When Lu3Y2Ge3 in No. 63 is calculated with DFT-r2SCAN, the net magnetic moment μ is 0.00 Bohr magnetons per atom.